Calculated properties

With r2SCAN+rVV10, we obtain for the etch step *Ti + *OH + HF(g) + HF(g) → *Ti-F + HF(g) + H2O(g) (HF turning OH into H2O, with a second HF as the proton's relay) on hydroxylated anatase TiO2(001) surface with 4.7 terminal OH per square nanometre (simulation cell with a 1.28 nm² cross-section parallel to the surface) a zero-point correction to the activation barrier (from the adsorbed state) of -0.05 eV, a zero-point correction to the transition-state energy (relative to the separated reactants) of 0.09 eV and a zero-point correction to the co-adsorption energy of both molecules before reaction of 0.14 eV.
Calculations on H2S adsorbate on Si(111) with a complete Si–H termination layer (associative (non-dissociative) adsorption at 0.87 nm⁻²) with r2SCAN+rVV10 yield a deformation energy of the surface of 0.00 eV, a deformation energy of the adsorbate of 0.00 eV, an interaction energy of the deformed adsorbate and surface of -0.12 eV, a nonlocal dispersion term of the adsorption energy of -0.08 eV, a zero-point energy change on adsorption of 0.02 eV and a highest harmonic wavenumber of the adsorbate of 2699 cm-1.
Calculations on adsorbed CHCCHCHCCH on Mo(111) with detailed balance with unit sticking on RPBE//rev-vdW-DF2 (remark: the same calculation in rev-vdW-DF2 missed its lab check on binding energies) yield a log10 of the desorption rate constant in s⁻¹ (200 °C) of -36.3, a log10 of the desorption rate constant in s⁻¹ (300 °C) of -26.4 and a log10 of the desorption rate constant in s⁻¹ (400 °C) of -19.4.
With DFT (r2SCAN), we obtain for a Ga atom (bonded to 4 O; 3.48 Å from the defect) at an O vacancy holding one H (charge -1; as H on metal; the missing O was bonded to 1 In and 2 Ga; nearest metals Ga at 1.9 Å, In at 2.0 Å, Ga at 2.4 Å, Ga at 3.4 Å and Ga at 3.6 Å) in amorphous In-Ga-O with In:Ga = 1:5 (remark: such values missed their lab check; a learned potential made the glass; metals trap two of the electrons, and in HSE06 such forms are almost never as stable as charge +1) a quadrupole coupling C_Q of ⁷¹Ga of -21.9 MHz and a field-gradient asymmetry η of 0.78.
Calculations on an unsupported 6-cation-layer HfO2 (100) slab cleaved from the antipolar Pbca phase (planes indexed using lattice constants 10.0, 5.2, 5.0 Å, after adsorption of 1 H2O on each face of the 26 Å² cell) with HSE06 on r2SCAN+rVV10 geometries (remark: not checked against measurements; sensitive to the arrangement of H) yield a magnitude of the difference between its faces' vacuum levels of 0.00 eV and a change in ionisation energy from the bare film (from the bulk band edge, mean of both faces) of -0.86 eV.
Calculations on a Mg monovacancy paired with N substituting for O in magnesium monoxide in Fm-3m (charge -2, spin 1/2, about C4v symmetry, nucleus: N with 5 Mg at 2.09 to 2.10 Å, part of the defect and with the most spin) with hybrid DFT (HSE06) yield a net p spin on the atom (in its PAW sphere) of 0.524 electrons.
Calculations on a Cr interstitial in tetraboron carbide in Cm with DD-RSH-CAM (remark: a lower state may be missing; this method missed its lab check on levels) yield a zero phonon line (electron capture at charge +2) of 2.68 eV, a relaxation energy (electron capture at charge +2) of 0.19 eV, a mean phonon energy (electron capture at charge +2) of 88 meV, a lower bound on the Huang Rhys factor (electron capture at charge +2) of 2.1, a classical barrier to nonradiative capture (electron capture at charge +2) of 8.18 eV and an emission peak if radiative (electron capture at charge +2) of 2.49 eV.
Calculations on a F interstitial paired with N substituting for O in α-quartz silicon(IV) oxide in P3_221 (charge -1, spin 1/2, about C1 symmetry, nucleus: Si with 3 O at 1.62 to 1.63 Å and 1 N at 1.69 Å, 1.69 Å from the atom with the most spin) with r2SCAN on HSE06 geometries yield a net spin on the atom (in its Voronoi cell) of 0.021 electrons.
Calculations on gaseous Ni(EtCp)(OH) (name: (ethylcyclopentadienyl)(hydroxo)nickel) with ωB97M-V//ωB97X-D3(BJ) yield a ground-state spin multiplicity of 3.
With B2GP-PLYP-D3(BJ)//ωB97X-D3(BJ), we obtain for the gas-phase ion-pair formation e⁻ + Si(NC4H8) → Si⁻ + NC4H8⁺ (rearranged) + e⁻ (ligand: pyrrolidino) (remark: not checked against measurements) a thermochemical threshold energy at 0 K of 7.82 eV.
With HSE06 + transition-state theory with r2SCAN prefactors, we obtain for two H trapped at one O vacancy in amorphous In–Ga–Zn–O with an In:Ga:Zn cation ratio of 3:1:1 (mean across sites) (remark: a learned potential made the glass; not checked against measurements) a log10 of the lowest-barrier hop's rate per second (charge 0, from two H on metals to one H on metal and a hydroxyl, at 100 °C) of -3.2, a log10 of the lowest-barrier hop's rate per second (charge 0, from two H on metals to one H on metal and a hydroxyl, at 250 °C) of 1.6 and a log10 of the lowest-barrier hop's rate per second (charge 0, from two H on metals to one H on metal and a hydroxyl, at 400 °C) of 4.3.
With a collision-limit estimate on PBE0-D3(BJ), we obtain for the gas-phase reaction InMe2(SiCl3) → InMe2 + SiCl3 (remark: not checked against measurements) a log10 of an upper bound on the high-pressure rate constant in s⁻¹ (200 °C) of -10.8, a log10 of an upper bound on the high-pressure rate constant in s⁻¹ (300 °C) of -5.7 and a log10 of an upper bound on the high-pressure rate constant in s⁻¹ (400 °C) of -2.1.